We ran r2SCAN on MgAl2O4 in Fd-3m (spinel structure, in tension along [100], other stresses relaxed) and found that its lowest phonon frequency at 12.5% tensile strain (small-supercell wavevectors, translational modes excluded, negative if imaginary) is 4.84 THz and its lowest phonon frequency at 15% tensile strain (small-supercell wavevectors, translational modes excluded, negative if imaginary) is 1.05 THz.
When Ge1 Te1 in R3m, #160 (polar rhombohedral structure, in tension along [2-1-10], other stresses relaxed) is calculated with r2SCAN, the lowest phonon frequency at 2.5% tensile strain (small-supercell wavevectors, translational modes excluded, negative if imaginary) is 1.54 THz.
When NiAl in Pm-3m (under a constant hydrostatic pressure of 4 GPa, in shear on (110) along [001], other stresses relaxed, stress and strain counted from the hydrostatic state) is calculated with r2SCAN, the minimum phonon frequency over q-points commensurate with a small supercell at a shear strain of 14% (excluding acoustic modes at Γ, imaginary given as negative) is 2.46 THz and the minimum phonon frequency over q-points commensurate with a small supercell at a shear strain of 17.5% (excluding acoustic modes at Γ, imaginary given as negative) is 1.45 THz.
We ran r2SCAN on Ni1 Si1 in Pnma, #62 (MnP-type structure, axes b < a < c, in hydrostatic tension) and found that its lowest phonon frequency on a small supercell's q-grid at mean linear strain ε = 6% (zone-centre acoustic modes omitted, negative for an unstable mode) is 2.70 THz.
We ran r2SCAN on Al3 Nb1 in I4/mmm, #139 (D022 structure, in shear on (001) along [110], other stresses relaxed) (remark: past the first instability in r2SCAN) and found that its minimum phonon frequency over q-points commensurate with a small supercell at a shear strain of 21% (excluding acoustic modes at Γ, imaginary given as negative) is -0.91 THz.
When Co in P63/mmc, #194 (in uniaxial strain normal to (11-20), lateral lattice held) is calculated with PBEsol (remark: past the first instability in PBEsol), the lowest phonon frequency at 12% tensile strain (small-supercell wavevectors, translational modes excluded, negative if imaginary) is 2.52 THz, the lowest phonon frequency at 15% tensile strain (small-supercell wavevectors, translational modes excluded, negative if imaginary) is 2.07 THz, the lowest phonon frequency at 18% tensile strain (small-supercell wavevectors, translational modes excluded, negative if imaginary) is -0.05 THz, the lowest phonon frequency at 27% tensile strain (small-supercell wavevectors, translational modes excluded, negative if imaginary) is -1.73 THz and the lowest phonon frequency at 42% tensile strain (small-supercell wavevectors, translational modes excluded, negative if imaginary) is -2.04 THz.
When Cl1 Na1 in Fm-3m, #225 (in tension along [111], other stresses relaxed) is calculated with r2SCAN, the lowest phonon frequency at 17.5% tensile strain (small-supercell wavevectors, translational modes excluded, negative if imaginary) is 2.08 THz.
When O2 Si1 in P41212, #92 (α-cristobalite structure, in shear on (011) along [100], other stresses relaxed) is calculated with r2SCAN (remark: past the first instability in r2SCAN), the lowest Γ-point optical mode frequency at a shear strain of 49% (imaginary frequencies given as negative) is 2.09 THz.
We ran r2SCAN on Al1 Co1 in Pm-3m, #221 (under a constant hydrostatic pressure of 4 GPa, in tension along [111], other stresses relaxed, stress and strain counted from the hydrostatic state) (remark: run without spin, though a magnetic state lies lower at the highest stress) and found that its lowest phonon frequency at 20% tensile strain (small-supercell wavevectors, translational modes excluded, negative if imaginary) is 2.34 THz.
When N1 Zr1 in Fm-3m, #225 (under a constant hydrostatic tension of 2 GPa, in shear on (110) along [1-10], other stresses relaxed, stress and strain counted from the hydrostatic state) is calculated with r2SCAN, the minimum phonon frequency over q-points commensurate with a small supercell at a shear strain of 10.5% (excluding acoustic modes at Γ, imaginary given as negative) is 2.17 THz.
When P in Cmce, #64 (black-phosphorus-type structure, axes a < c < b, in tension along [100], other stresses relaxed) is calculated with r²SCAN+rVV10, the lowest phonon frequency at 15% tensile strain (small-supercell wavevectors, translational modes excluded, negative if imaginary) is 1.59 THz and the lowest phonon frequency at 20% tensile strain (small-supercell wavevectors, translational modes excluded, negative if imaginary) is 1.70 THz.
When C1 W1 in P-6m2, #187 (WC-type structure, in compression along [2-1-10], other stresses relaxed) is calculated with r2SCAN (remark: the structure may change to another form before the highest stress; past the first instability in r2SCAN), the minimum phonon frequency over q-points commensurate with a small supercell at a compressive strain of 22% (excluding acoustic modes at Γ, imaginary given as negative) is -3.34 THz, the minimum phonon frequency over q-points commensurate with a small supercell at a compressive strain of 23% (excluding acoustic modes at Γ, imaginary given as negative) is -5.26 THz, the minimum phonon frequency over q-points commensurate with a small supercell at a compressive strain of 24% (excluding acoustic modes at Γ, imaginary given as negative) is -6.77 THz, the minimum phonon frequency over q-points commensurate with a small supercell at a compressive strain of 26% (excluding acoustic modes at Γ, imaginary given as negative) is -10.55 THz and the minimum phonon frequency over q-points commensurate with a small supercell at a compressive strain of 30% (excluding acoustic modes at Γ, imaginary given as negative) is -18.45 THz.